DFT results

r²SCAN+rVV10 on rev-vdW-DF2 geometries gives an ordered monolayer of the alkyne C14H26 (R-C≡CH → RCC* + ½ H2, R = dodecyl) on clean Co(0001) (molecular coverage 4.76 nm⁻², 1 per periodic cell) (remark: not checked against measurements; uncertain by about 0.2 μB) a spin moment of the ferromagnetic slab after coating minus that before of -0.5 μB per molecule.